Simulation summary

rev-vdW-DF2 gives the reaction CHNH2* → CHNH* + H* on Mo(321) (remark: not checked against measurements) a reaction energy for separately adsorbed reactants and products of -1.09 eV.

RPBE//rev-vdW-DF2 gives the reaction AlH(hfac)* → Al(hfac)* + H* on Rh(111) (hfac: hexafluoroacetylacetonate) (remark: this method puts whole depositions too far uphill) a reaction energy for separately adsorbed reactants and products of 0.05 eV.

r2SCAN+rVV10//rev-vdW-DF2 predicts that the reaction Me-amd* + HI* → HMe-amd* + I* on Ru(0001) (HMe-amd: N,N'-dimethylacetamidine, Me-amd: N,N'-dimethylacetamidinate) (remark: not checked against measurements) has a reaction energy for separately adsorbed reactants and products of -2.24 eV.

RPBE//r2SCAN+rVV10 gives the reaction Ge2H6(g) → GeH3* + GeH3* (dissociative adsorption; GeH3 goes to the Ge atom and GeH3 to the Si atom) at two neighbouring rebonded atoms at a step's foot (bare Si and bare Ge) on otherwise hydrogen-covered silicon (001)-(2×1) surface with SB steps in the rebonded configuration (4.73 nm² supercell) (remark: not checked against measurements; other bonds change too; the product isn't quite the equation's) an energy of the product relative to the separated reactants of -0.53 eV.